Simulation summary

Al<sub>4</sub>AuGdGe<sub>2</sub> (space group R-3m), Mössbauer hyperfine parameters of 197Au / r2SCAN / ΔE<sub>Q</sub>(Au) 0.75 mm/s / electric field gradient V<sub>zz</sub> at Au 7.05 ×10²¹ V/m² / (V<sub>xx</sub> − V<sub>yy</sub>)/V<sub>zz</sub> at the Au site 0.00
Ca(VO)2(PO4)2 (space group Fdd2) / r2SCAN+U / root-mean-square displacement of Ca along one axis at 0 K 0.053 Å / root-mean-square displacement of V along one axis at 0 K 0.038 Å / root-mean-square displacement of P along one axis at 0 K 0.038 Å / root-mean-square displacement of O along one axis at 0 K 0.056 Å
MnMoO<sub>6</sub>Ta (space group P4<sub>2</sub>nm) / r2SCAN / paramagnetic Curie temperature θ<sub>p</sub> -23 K
Mn<sub>2</sub>MoNSn (space group P4/mmm) / r2SCAN + SOC / m<sub>orb</sub>(Mn) for M ∥ c 0.023 μB / orbital contribution to the Mn magnetic moment with spins oriented along the a axis 0.032 μB
Cu<sub>2</sub>S<sub>2</sub>SeSi (space group Imm2), phosphorus-for-silicon substitution / HSE06 / (+/0) donor level above the valence band 0.35 eV / donor ionization energy (+/0) 0.92 eV / acceptor ionization energy (0/-) 0.79 eV / (0/-) acceptor level below the conduction band 0.47 eV
Au<sub>2</sub>Br<sub>8</sub>Ca (space group I422), Mössbauer hyperfine parameters of 197Au / r2SCAN+rVV10 / ΔE<sub>Q</sub>(Au) -0.10 mm/s / electric field gradient V<sub>zz</sub> at Au -0.90 ×10²¹ V/m² / (V<sub>xx</sub> − V<sub>yy</sub>)/V<sub>zz</sub> at the Au site 0.43
marcasite-type FeSe2 (space group Pnnm), electrons / HSE06 + SOC / Seebeck coefficient (1e+18 cm⁻³ doping, 300 K) -491 μV K⁻¹ / Seebeck coefficient (1e+19 cm⁻³ doping, 300 K) -296 μV K⁻¹ / Seebeck coefficient (1e+20 cm⁻³ doping, 300 K) -123 μV K⁻¹ / Seebeck coefficient (1e+21 cm⁻³ doping, 300 K) -54 μV K⁻¹
IrMn<sub>3</sub>Nb<sub>2</sub> (space group C2) / r2SCAN / maximum local spin magnetic moment μ<sub>spin</sub> within a sphere 3.07 μB
ScZn2Sn (space group P4/mmm), neutral Sn vacancy, Sn-rich / r2SCAN (remark: ends as Zn on Sn's site beside a vacancy of Zn) / formation energy 1.37 eV
Y2FeIr3 (space group R-3m) / r2SCAN + SOC / orbital magnetic moment of yttrium with spins along [0.50 1 −0.20] 0.000 μB / orbital contribution to the Y magnetic moment with spins oriented along the a axis -0.002 μB
ordered Ga<sub>0.25</sub>Al<sub>0.75</sub>N (space group Pm) / r2SCAN / powder d<sub>eff</sub> 1.04 pm/V / maximum SHG coefficient d for parallel pump and harmonic polarizations 1.64 pm/V / Miller's delta 0.024 pm/V
Ca2PtSi2 (space group C2/m) / r2SCAN / electric field gradient V<sub>zz</sub> at Pt 22.0 ×10²¹ V/m² / (V<sub>xx</sub> − V<sub>yy</sub>)/V<sub>zz</sub> at the Pt site 0.27
Nb<sub>14</sub>PtTi (space group Cmmm) / r2SCAN / electric field gradient V<sub>zz</sub> at Pt 5.55 ×10²¹ V/m² / (V<sub>xx</sub> − V<sub>yy</sub>)/V<sub>zz</sub> at the Pt site 0.43
Ba3Bi2O8 (space group R-3m), holes / HSE06 + SOC / peak thermoelectric power factor per relaxation time at 300 K for a thermopower magnitude of 100 μV/K or more 7.1 ×10¹⁰ W/(m K² s)
La<sub>2</sub>O<sub>5</sub>Os (space group I4/m), Mössbauer hyperfine parameters of 189Os / r2SCAN / quadrupolar coupling constant at the Os nucleus 54.07 mm/s / electric field gradient V<sub>zz</sub> at Os 75.9 ×10²¹ V/m² / (V<sub>xx</sub> − V<sub>yy</sub>)/V<sub>zz</sub> at the Os site 0.00
Au<sub>2</sub>GeLa<sub>2</sub>Pd<sub>4</sub> (space group I4/mmm) / r2SCAN / electric field gradient V<sub>zz</sub> at Au -22.9 ×10²¹ V/m² / (V<sub>xx</sub> − V<sub>yy</sub>)/V<sub>zz</sub> at the Au site 0.00 / absolute value of eQV_zz/h at the gold nucleus 303 MHz / maximum gold nuclear quadrupole resonance (NQR) frequency 151 MHz
BaS<sub>3</sub>Sr<sub>2</sub> (space group P-3m1), hole carriers / r2SCAN + SOC / maximum S²σ/τ at 600 K 38 ×10¹⁰ W/(m K² s) / maximum S²σ/τ at 900 K 62 ×10¹⁰ W/(m K² s)
Al<sub>2</sub>O<sub>7</sub>Sb<sub>2</sub>Sr (space group R32) / r2SCAN / root-mean-square displacement of Sr along one axis at 298 K 0.098 Å / root-mean-square displacement of Al along one axis at 298 K 0.087 Å / root-mean-square displacement of Sb along one axis at 298 K 0.090 Å / root-mean-square displacement of O along one axis at 298 K 0.111 Å
D019 Fe<sub>3</sub>Ga / r2SCAN + SOC / magneto-crystalline anisotropy energy density K<sub>MCA</sub> -0.82 MJ/m³ / magneto-crystalline anisotropy energy E<sub>MCA</sub> -0.083 meV per magnetic atom
Co<sub>3</sub>Pd<sub>3</sub>Pt<sub>2</sub> (space group Cmmm) / r2SCAN / electric field gradient V<sub>zz</sub> at Pt -4.51 ×10²¹ V/m² / (V<sub>xx</sub> − V<sub>yy</sub>)/V<sub>zz</sub> at the Pt site 0.79
PTe<sub>2</sub>Y<sub>4</sub>Zn (space group P2/m) / r2SCAN+rVV10 / first-neighbor distance r(Y–P) 2.82 Å / first-neighbor distance r(Y–Zn) 2.88 Å / first-neighbor distance r(Y–Te) 3.07 Å
FeRh<sub>2</sub>S<sub>4</sub> (space group Fd-3m) / r2SCAN / maximum local spin magnetic moment μ<sub>spin</sub> within a sphere 3.11 μB
Bi<sub>2</sub>Te<sub>2</sub>Se(0001) on Sb<sub>2</sub>S<sub>3</sub>(100) / r2SCAN+rVV10 with HSE06 band edges (remark: this method missed its lab check) / valence band lineup (Bi<sub>2</sub>Te<sub>2</sub>Se measured from Sb<sub>2</sub>S<sub>3</sub>) 0.21 eV / conduction band lineup (Bi<sub>2</sub>Te<sub>2</sub>Se measured from Sb<sub>2</sub>S<sub>3</sub>) -1.34 eV
Ga<sub>4</sub>LiO<sub>8</sub>V (space group C2/m) / r2SCAN + SOC / orbital magnetic moment of vanadium with spins along [0.13 0 1] -0.033 μB
Au<sub>4</sub>Pd<sub>3</sub>Sr<sub>2</sub> (space group Fmmm), Mössbauer hyperfine parameters of 197Au / r2SCAN / ΔE<sub>Q</sub>(Au) -2.11 mm/s / electric field gradient V<sub>zz</sub> at Au -19.9 ×10²¹ V/m² / (V<sub>xx</sub> − V<sub>yy</sub>)/V<sub>zz</sub> at the Au site 0.03
MnRu<sub>4</sub>Zr<sub>5</sub> (space group P4/mmm) / r2SCAN / T<sub>Curie</sub> 762 K / mean-field transition temperature T<sub>MF</sub> 1200 K / paramagnetic Curie temperature θ<sub>p</sub> 1200 K / bandwidth of spin-wave excitations 464 meV
RhTe(10-10)/Sr<sub>2</sub>In<sub>2</sub>O<sub>5</sub>(100) stack / r2SCAN+rVV10 (remark: this method failed a lab check: work of separation) / ideal work of separation (W<sub>sep</sub>) 0.84 J m-2
Co<sub>5</sub>Sc<sub>12</sub>Te (space group Immm) / r2SCAN + SOC / magneto-crystalline anisotropy energy density K<sub>MCA</sub> 0.0005 MJ/m³ / magneto-crystalline anisotropy energy E<sub>MCA</sub> 0.0012 meV per magnetic atom
AlCuMg<sub>14</sub>O<sub>16</sub> (space group Pmmm) / r2SCAN + SOC (remark: The undoped crystal's own electrons and holes change the coefficient by 10 μV/K or more up to 10¹⁸ per cm³ at 900 K, and the second set's often at heavier doping and lower temperature too. Those values hang on the gap, and on giving electrons and holes the same relaxation time. r2SCAN usually makes a gap too narrow. HSE06 gives these bands a gap of 2.64 eV) / thermopower S (undoped, a direction, 600 K) -566 μV K⁻¹ / intrinsic b-axis thermopower at 600 K -1062 μV K⁻¹ / S<sub>c</sub> (undoped, 600 K) -1066 μV K⁻¹
Ge<sub>2</sub>Ni<sub>2</sub>Tm (space group I4/mmm) / r2SCAN / lowest plasmon energy 16.49 eV / localized surface plasmon resonance quality factor −ε<sub>1</sub>/ε<sub>2</sub> at 633 nm 0.09
diamond (carbon), arsenic–arsenic complex (As<sub>C</sub>–As<sub>C</sub>) / r2SCAN / relative energy of the most stable configuration found at 2.52 Å separation (q = +2, closest pair set to zero) -2.19 eV / relative energy of the most stable configuration found at 2.95 Å separation (q = +2, closest pair set to zero) -2.56 eV / relative energy of the most stable configuration found at 3.56 Å separation (q = +2, closest pair set to zero) -2.47 eV
P63/mmc AuSn(10-11) on P4/mmm Sr2Nb5O9(001) / r2SCAN+rVV10 (remark: the work of separation and contact potential missed their lab checks) / contact potential difference 2.63 eV